First-principles data

Task: estimate the r2SCAN+rVV10 result for Sr2Mg2As3 (C2/m).
Answer: volume 25.7 Å³/atom

Q: What does r²SCAN give for MgAlVS4 (Imma, #74)?
A: The volume is 19.1 Å³/atom.